Computed values

HfO2, tetragonal, S.G. P42/nmc, 25% of cation sites occupied by Ge, σ = 0, single SQS configuration, Hf24Ge8O64 by r2SCAN+rVV10 (remark: not checked against measurements; the tetragonal cell is distorted, and is tetragonal only on average) → shortest pseudocubic lattice parameter 4.938 angstrom, middle pseudocubic lattice parameter 4.999 angstrom, max(a_pc, b_pc, c_pc) 5.271 angstrom
P on S's site in free-standing monolayer SnS (puckered) by DFT-HSE06 (remark: such values missed their lab check) → transition level ε(+/0) measured from the VBM 0.73 eV, transition level ε(+/0) measured down from the CBM 1.50 eV, (+1/0) charge transition level relative to the vacuum level -4.48 eV, transition level ε(0/-) measured from the VBM 0.74 eV, transition level ε(0/-) measured down from the CBM 1.49 eV, (0/-1) charge transition level relative to the vacuum level -4.47 eV